Compound; Case; Functional; Remark; Position of the 0/-1 level above the valence-band top of orthorhombic Hf₀.₅Zr₀.₅O₂ [eV]
H_i near the o-Hf₀.₅Zr₀.₅O₂(100)/a-SiO₂ interface; 4.1 Å into the orthorhombic Hf0.5Zr0.5O2 from interface 2, bonded to 1 O at charge +1, bonded to 1 Hf + 2 Zr at charge -1; TASK; "one site in one model; a metastable level in HSE06; the H stays a proton, with its electrons on the stack's own atoms; the same calculation in HSE06 missed its lab check"; 1.83